Compound  Space group  Case  Theory  Remark  Result  measured
Bi2Se  P-3m1  +3% biaxial strain in the (10-10) plane  r²SCAN  doubtful  density of states within about 0.4 eV of the Fermi level 0.432 states/eV per atom; energy relative to the unstrained cell 8.815 meV/atom  -
orthorhombic ScTaGa2  Pmn21, no. 31  cell parameters taken from ScTaSn2  GGA-PBE  -  density of states within about 0.4 eV of the Fermi level 0.819 states/eV per atom  -
orthorhombic Ti3WAl8  Amm2, no. 38  -  DFT-LDA  -  density of states within about 0.4 eV of the Fermi level 0.532 states/eV per atom  -
orthorhombic Fe2PtPd  Pmmm, no. 47  -  optB88-vdW  -  density of states within about 0.4 eV of the Fermi level 0.772 states/eV per atom; spin polarisation near the Fermi level -55.12 %; largest spin moment on one atom 2.931 μB  -
orthorhombic Ti3Nb2VN6  Amm2, no. 38  -1.5% (001) biaxial strain  r²SCAN  -  density of states within about 0.4 eV of the Fermi level 0.435 states/eV per atom; energy relative to the unstrained cell 9.789 meV/atom; mean in-plane stress, positive in tension -10.73 GPa  -
hexagonal La7Ni3  P63mc, no. 186  +2% biaxial (10-10) strain at constant perpendicular cell length  r²SCAN  -  density of states within about 0.4 eV of the Fermi level 1.069 states/eV per atom  -
PdFe  R-3m  -  WC  not the ground state  density of states within about 0.4 eV of the Fermi level 1.176 states/eV per atom; largest spin moment on one atom 2.445 μB  PdFe (CuAu type, P4/mmm): ordered moment 2.9 μB (for Fe, ordered state)
orthorhombic VAsCl  Amm2, no. 38  -4.5% (100) biaxial strain  vdW-DF  -  density of states within about 0.4 eV of the Fermi level 0.568 states/eV per atom; spin polarisation near the Fermi level 5.10 %  -
orthorhombic MnCu2  Pnma, no. 62  +4.5% axial strain along [100] at fixed cross-section  GGA-PBE  -  density of states within about 0.4 eV of the Fermi level 0.650 states/eV per atom; largest spin moment on one atom 3.380 μB; energy relative to the unstrained cell 13.54 meV/atom; uniaxial stress, positive in tension 7.062 GPa  -
orthorhombic WNb2ReS8  Pmm2, no. 25  -  r²SCAN+rVV10  -  density of states within about 0.4 eV of the Fermi level 0.250 states/eV per atom  -
hexagonal TaPI  P-6m2, no. 187  -  GGA-PBE  -  density of states within about 0.4 eV of the Fermi level 0.565 states/eV per atom  -
RbVMnO6  Imma  +0.75% biaxial strain in the (100) plane  DFT-LDA  -  density of states within about 0.4 eV of the Fermi level 0.429 states/eV per atom; spin polarisation near the Fermi level 73.61 %; largest spin moment on one atom 0.809 μB; energy relative to the unstrained cell 1.248 meV/atom; mean in-plane stress, positive in tension 2.131 GPa  -
Ba2LaFe3O9  P-3m1  +2% uniaxial strain along [11-20]  GGA-PBE  -  density of states within about 0.4 eV of the Fermi level 0.293 states/eV per atom; spin polarisation near the Fermi level -38.54 %; largest spin moment on one atom 2.847 μB  -
Ta2NbC3  C2/m  C2/m order  r²SCAN+rVV10  -  density of states within about 0.4 eV of the Fermi level 0.315 states/eV per atom  -
orthorhombic LaCoAl4  Pmma, no. 51  -0.8% [001] uniaxial strain  GGA-PBEsol  -  density of states within about 0.4 eV of the Fermi level 0.302 states/eV per atom; energy relative to the unstrained cell 0.522 meV/atom; uniaxial stress, positive in tension -1.190 GPa  -
SnReS4  Imma  -  GGA-PBEsol  -  density of states within about 0.4 eV of the Fermi level 0.589 states/eV per atom; largest spin moment on one atom 0.000 μB  -
hexagonal W2MoReS8  P-6m2, no. 187  +1.5% shear deformation between [1-100] and [0001]  PBE+D3(BJ)  -  density of states within about 0.4 eV of the Fermi level 0.254 states/eV per atom; energy relative to the unstrained cell 0.286 meV/atom; shear stress 0.356 GPa  -
trigonal ordered Ta1.5Nb0.5VN3  P321, no. 150  +0.8% (0001) biaxial strain  GGA-PBEsol  doubtful  density of states within about 0.4 eV of the Fermi level 0.217 states/eV per atom  -
orthorhombic Ba4BiAs  Cmcm, no. 63  +1.5% (100) biaxial strain  GGA-PBE  -  density of states within about 0.4 eV of the Fermi level 0.612 states/eV per atom; energy relative to the unstrained cell 3.112 meV/atom; mean in-plane stress, positive in tension 0.828 GPa  -
WMo7N8  P3m1  -3% biaxial strain in the (0001) plane  AM05  -  density of states within about 0.4 eV of the Fermi level 0.452 states/eV per atom  -
monoclinic ordered Zr0.25Hf0.75Si  Pm, no. 6  -  DFT-LDA  -  density of states within about 0.4 eV of the Fermi level 0.285 states/eV per atom  -
orthorhombic NbW2MoSe8  Pmm2, no. 25  -  GFN1-xTB (tight binding)  doubtful: the average over energy may be far from the value at the Fermi level itself, and can even change the other way  density of states within about 0.4 eV of the Fermi level 0.300 states/eV per atom  -
ferberite (FeWO4)  P2/c, no. 13  NSP calculation  GGA-PBEsol  doubtful  density of states within about 0.4 eV of the Fermi level 0.649 states/eV per atom  -
orthorhombic Nb2S5  Pmmn, no. 59  external pressure of 4 GPa  GGA-PBEsol  -  density of states within about 0.4 eV of the Fermi level 0.322 states/eV per atom; enthalpy relative to the I4/mmm structure -364.1 meV/atom  -
orthorhombic TiNb3O8  Immm, no. 71  -1% (001) biaxial strain  r²SCAN  -  density of states within about 0.4 eV of the Fermi level 0.316 states/eV per atom; energy relative to the unstrained cell 4.496 meV/atom; mean in-plane stress, positive in tension -6.156 GPa  -
trigonal InBiTe  P3m1, no. 156  -  GGA-PBE  -  density of states within about 0.4 eV of the Fermi level 0.514 states/eV per atom  -
rhombohedral TaCo3  R-3m, no. 166  +3% [0001] uniaxial strain  GGA-PBE  -  density of states within about 0.4 eV of the Fermi level 1.165 states/eV per atom; energy relative to the unstrained cell 12.32 meV/atom; uniaxial stress, positive in tension 11.11 GPa  -
Ta3VO8  P2/m  -2% biaxial strain in the (001) plane  GGA-PBE  -  density of states within about 0.4 eV of the Fermi level 0.399 states/eV per atom; spin polarisation near the Fermi level 35.36 %; largest spin moment on one atom 1.942 μB; mean in-plane stress, positive in tension -4.899 GPa  -
hexagonal NbW3Se8  P-6m2, no. 187  -  LAK  -  density of states within about 0.4 eV of the Fermi level 0.224 states/eV per atom  -
orthorhombic NbZrO4  Pmn21, no. 31  -  GGA-PBE  -  density of states within about 0.4 eV of the Fermi level 0.402 states/eV per atom  -
trigonal TiVS4  P-3m1, no. 164  -  PBE+D3(BJ)  -  density of states within about 0.4 eV of the Fermi level 0.444 states/eV per atom; spin polarisation near the Fermi level 12.23 %; largest spin moment on one atom 0.653 μB  -
hexagonal Cu2V3S6Te  P-62m, no. 189  -  rSCAN  -  density of states within about 0.4 eV of the Fermi level 0.469 states/eV per atom  -